Computed values

With r2SCAN+rVV10, we obtain for the (100) surface of ferroelectric orthorhombic zirconia (5.3 Å thick) (remark: doubtful: the cells may differ in a second way, such as a distortion that only some of them made, so their differences needn't come from the stated change) an electron affinity of 3.46 eV. Measurements on ZrO2 (phase not stated) find an electron affinity of 2.4 eV.
Calculations on the (11-20) surface of GaAl2P3 (gallium aluminum phosphide) (space group P3m1, trigonal) (7.8 Å thick) with MS2 yield an electron affinity of 4.24 eV.
Calculations on the (11-20) surface of PbSnSeTe (space group R3m, rhombohedral) (8.8 Å thick) with DFT (LDA) yield an electron affinity of 4.15 eV.
With BLYP, we obtain for the (010) surface of beta-gallium(III) selenide (18.0 Å thick) an electron affinity of 4.09 eV.
With hybrid DFT (HSE06), we obtain for a nanosheet of BiSb3Te6 (space group Cm, monoclinic) (1 layer thick) an electron affinity of 4.14 eV.
Calculations on a nanosheet of MoSeTe (space group P-3m1, trigonal) (1 layer thick) with vdW-DF-cx (remark: doubtful) yield an electron affinity of 4.26 eV.
Calculations on the (010) surface of titanium dioxide (space group Pnma, orthorhombic) (7.5 Å thick) with DFT (LDA) yield an electron affinity of 4.76 eV. In the lab, TiO2 (phase not stated) shows an electron affinity of 4.2 eV (approximate, solar cell photoanode).
Calculations on the (110) surface of rock-salt strontium sulfide (12.7 Å thick) with revPBE+D3(BJ) yield an electron affinity of 1.81 eV.
Calculations on a nanosheet of Sn2S3Se (space group Pmc2_1, orthorhombic) (1 layer thick) with PBEsol+D3(BJ) (remark: doubtful) yield an electron affinity of 5.10 eV.
With hybrid DFT (HSE06), we obtain for the (010) surface of SnSiO4 (space group P2_1/c, monoclinic) (9.1 Å thick) an electron affinity of 5.33 eV.
Calculations on the (010) surface of Ga2Al3NP4 (space group Cm, monoclinic) (3.7 Å thick) with DFT (PBE) yield an electron affinity of 3.68 eV.
Calculations on the (100) surface of InAl2P2As (space group Imm2) (8.0 Å film) with DFT (LDA) yield an electron affinity of 4.45 eV.